First-principles data

Sc8CuGa2 [C2/m] by r²SCAN → Sc 3d PDOS at EF (states/eV/Sc atom) 0.73, Cu 3d PDOS at EF (states/eV/Cu atom) 0.13, Ga 4s PDOS at EF (states/eV/Ga atom) 0.009, Ga 4p PDOS at EF (states/eV/Ga atom) 0.14
La3Rh2Ga3 [P-62m] by r²SCAN → La 5d PDOS at EF (states/eV/La atom) 0.74, La 4f PDOS at EF (states/eV/La atom) 0.11, Rh 4d PDOS at EF (states/eV/Rh atom) 0.43, Ga 4s PDOS at EF (states/eV/Ga atom) 0.029, Ga 4p PDOS at EF (states/eV/Ga atom) 0.89
Ca2NiAuN [P4/mmm] by r²SCAN → Ca 3d PDOS at EF (states/eV/Ca atom) 0.34, Ni 3d PDOS at EF (states/eV/Ni atom) 0.49, Au 5d PDOS at EF (states/eV/Au atom) 0.026, N 2p PDOS at EF (states/eV/N atom) 0.27
Mo2TeSeS2 [P3m1] by r2SCAN+rVV10 → Mo 4d PDOS at EF (states/eV/Mo atom) 0.091, Te 5s PDOS at EF (states/eV/Te atom) 0.00, Te 5p PDOS at EF (states/eV/Te atom) 0.19, Se 4p PDOS at EF (states/eV/Se atom) 0.00, S 3p PDOS at EF (states/eV/S atom) 0.010
Y3RhPt8 [R3m] by r²SCAN → Y 4d PDOS at EF (states/eV/Y atom) 0.60, Rh 4d PDOS at EF (states/eV/Rh atom) 1.37, Pt 5d PDOS at EF (states/eV/Pt atom) 0.49
TiMoB2 [Amm2] by r²SCAN → Ti 3d PDOS at EF (states/eV/Ti atom) 0.25, Mo 4d PDOS at EF (states/eV/Mo atom) 0.35, B 2p PDOS at EF (states/eV/B atom) 0.033
Ca3CuAu3 [C2/m] by r²SCAN → Ca 3d PDOS at EF (states/eV/Ca atom) 0.46, Cu 3d PDOS at EF (states/eV/Cu atom) 0.075, Au 5d PDOS at EF (states/eV/Au atom) 0.049
Ca4GeSb [P4/mmm] by r²SCAN → Ca 3d PDOS at EF (states/eV/Ca atom) 0.55, Ge 4s PDOS at EF (states/eV/Ge atom) 0.008, Ge 4p PDOS at EF (states/eV/Ge atom) 0.070, Sb 5s PDOS at EF (states/eV/Sb atom) 0.006, Sb 5p PDOS at EF (states/eV/Sb atom) 0.021
CeAsOSe2 [P21/m] by r²SCAN → Ce 5d PDOS at EF (states/eV/Ce atom) 0.037, Ce 4f PDOS at EF (states/eV/Ce atom) 2.95, As 4s PDOS at EF (states/eV/As atom) 0.014, As 4p PDOS at EF (states/eV/As atom) 0.16, O 2p PDOS at EF (states/eV/O atom) 0.036, Se 4p PDOS at EF (states/eV/Se atom) 0.048
Hf2TiPd4Sb4 [Pm] by r²SCAN → Hf 5d PDOS at EF (states/eV/Hf atom) 0.23, Ti 3d PDOS at EF (states/eV/Ti atom) 0.59, Pd 4d PDOS at EF (states/eV/Pd atom) 0.077, Sb 5s PDOS at EF (states/eV/Sb atom) 0.008, Sb 5p PDOS at EF (states/eV/Sb atom) 0.093
SrNi12Si6 [R-3m] by r²SCAN → Sr 4d PDOS at EF (states/eV/Sr atom) 0.67, Ni 3d PDOS at EF (states/eV/Ni atom) 0.51, Si 3p PDOS at EF (states/eV/Si atom) 0.36
ErPd2Si2 [I4/mmm] by r²SCAN → Er 5d PDOS at EF (states/eV/Er atom) 0.56, Pd 4d PDOS at EF (states/eV/Pd atom) 0.31, Si 3p PDOS at EF (states/eV/Si atom) 0.32
CaNiCu11 [C2/m] by r²SCAN → Ca 3d PDOS at EF (states/eV/Ca atom) 0.28, Ni 3d PDOS at EF (states/eV/Ni atom) 0.67, Cu 3d PDOS at EF (states/eV/Cu atom) 0.11
LaScTe2 [R-3m] by r2SCAN+rVV10 → La 5d PDOS at EF (states/eV/La atom) 0.91, La 4f PDOS at EF (states/eV/La atom) 0.22, Sc 3d PDOS at EF (states/eV/Sc atom) 1.22, Te 5s PDOS at EF (states/eV/Te atom) 0.006, Te 5p PDOS at EF (states/eV/Te atom) 0.071
NaLi3Ge2 [Pnma] by r²SCAN → Ge 4s PDOS at EF (states/eV/Ge atom) 0.013, Ge 4p PDOS at EF (states/eV/Ge atom) 0.41
Sr2Cu3AuAs4 [P-4m2] by r²SCAN → Sr 4d PDOS at EF (states/eV/Sr atom) 0.17, Cu 3d PDOS at EF (states/eV/Cu atom) 0.22, Au 5d PDOS at EF (states/eV/Au atom) 0.21, As 4s PDOS at EF (states/eV/As atom) 0.027, As 4p PDOS at EF (states/eV/As atom) 0.55